DFT results

With PET-OMAD-S (machine-learned potential), we obtain for $\mathrm{Se_{P}}$ (site 2 of 2) in Sc$_{8}$P$_{3}$S$_{4}$ (space group C2/m) (1 in 6) an energy of substitution of -0.22 eV.
With PBEsol, we obtain for LaCe$_{2}$In$_{2}$ (space group Imm2) a mean bond length at the Ce site for 9-fold coordination of 3.282 Å.
Calculations on the tetragonal AgInSe$_{2}$(110) surface (6.4 Å film) with r²SCAN yield a surface energy γ of 0.35 J m-2.
Calculations on the Co$_{4}$Pt(110) surface (space group I4/m) (12.0 Å film) with HSE06 yield a total magnetic moment per atom of 1.75 μB per atom.
Calculations on P substituting for O (site 2 of 2) in orthorhombic LaGaO3 (space group Pnma) (1 in 24) with PBEsol yield a net spin magnetisation per cell of 1 Bohr magnetons and a maximum site-projected spin moment of 0.329 Bohr magnetons.
With SCAN, we obtain for InSbO$_{2}$ (space group R-3m) (remark: doubtful) a near-Fermi-level density of states (DOS, window half-width ≈ 0.4 eV) of 0.161 states/eV per atom.
Calculations on Ca$_{3}$SeC$_{3}$ (space group P-6m2) with MACE-MPA-0 (machine-learned potential) yield a Voigt–Reuss–Hill shear modulus of 30.90 GPa, a Hill Young's modulus E$_{H}$ of 79.56 GPa, a C$_{11}$ of 107.0 GPa, a C$_{12}$ of 65.86 GPa, a C$_{13}$ of 22.70 GPa and a C$_{33}$ of 126.6 GPa.
With PBEsol, we obtain for the (110) surface of Ru2Co2CuAl5 (space group P4/mmm) (4.2 Å film) a surface energy γ of 2.28 J m-2.
Calculations on Au2Ag7 (space group P-62m) with HSE12s yield a calculated E$_{g}$ of 0.00 eV.
Calculations on the Ti$_{3}$Al(100) surface (space group I4/mmm) (7.9 Å film) with r²SCAN yield an E$_{vac}$ − E$_{F}$ of 3.98 eV.
When DyNi2Ge2 (I4/mmm) is measured, a = 4.035, c = 9.758 Å (CeAl2Ga2 type). Calculations on DyNi2Ge2 (space group I4/mmm) with PBEsol yield a length of lattice vector a of 4.026 Å, a lattice parameter c of 9.665 Å, a mass density of 9.012 g/cm³, a ⟨d$_{NN}$⟩ of 2.484 Å and a minimum nearest-neighbour distance of 2.327 Å.
Calculations on neutral $\mathrm{V_{Zn}}$ in Sr$_{2}$ZnIn$_{2}$ (space group C2/m) (30-atom cell) with r²SCAN yield an avg. 1NN radial relaxation around the defect (+ outward, − inward) of 0.119 Å and a largest atomic shift in the host crystal of 0.226 Å.